Ag4Al [Cmmm] was studied in r2SCAN+D4+SOC, where its volume equals 18 Å³/atom. PbSn2SSe2 [P-3m1] was studied in PET-MAD-S 1.6 (machine-learned potential), where its volume equals 27 Å³/atom. Within DFT (PBEsol), Hf3ZrV2N6 [P-6m2] (on the lattice of Hf3ZrNb2N6) is found to have a density of states within about 0.4 eV of the Fermi level of 0.537 states/eV per atom. Within DFT (PBEsol), normal spinel magnesium aluminate (-1.5% uniaxial strain along [111]) is found to have an energy relative to the unstrained cell of 2.448 meV/atom and a uniaxial stress, positive in tension of -5.210 GPa. AuAg2 [C2/m] (-1.5% biaxial strain in the (001) plane) was studied in DFT (r2SCAN), where its lattice constant a equals 10.68 Å, its lattice constant b equals 2.833 Å, its lattice constant c equals 7.073 Å, its density equals 13.30 g/cm³, its mean distance to the nearest neighbour equals 2.833 Å and its shortest distance from Ag to its first shell of neighbours equals 2.833 Å. Within DFT (PBEsol), LaRuRhAs2 [I-4m2] (on the lattice of CaRuRhAs2) is found to have a resistivity times mean free path, ρλ (along c) of 11.27 10⁻¹⁶ Ω m². Within hybrid DFT (HSE06), TaNb2N5 [Cmc21] is found to have a computed band gap of 1.9 eV. InAl4P5 [I-4] was studied in hybrid DFT (HSE06), where its volume equals 21 Å³/atom. Within PET-OMAD-S (machine-learned potential), Al2B3P4Sb [R3m] is found to have an elastic constant C44 of 52.82 GPa, a Poisson's ratio (Hill average) of 0.257, a Vickers hardness (empirical estimate) of 9.309 GPa, a longitudinal speed of sound in a polycrystal of 7.445 km/s, a transverse speed of sound in a polycrystal of 4.255 km/s and an elastic Debye temperature of 556.4 K. LuNiAs [P63/mmc] was studied in DFT (r2SCAN), where its shear modulus (Hill average) equals 55.11 GPa, its Young's modulus (Hill average) equals 143.9 GPa, its elastic constant C11 equals 236.0 GPa, its elastic constant C12 equals 119.0 GPa, its elastic constant C13 equals 78.37 GPa and its elastic constant C33 equals 142.4 GPa. Ta2W2CN3 [Pm] was studied in MACE-MPA-0 (machine-learned potential) (remark: without LO-TO splitting), where its highest zone-center phonon equals 514 cm-1. HfZrS2Se2 [P2/m] was studied in HSE06+D3(BJ), where its volume equals 23 Å³/atom.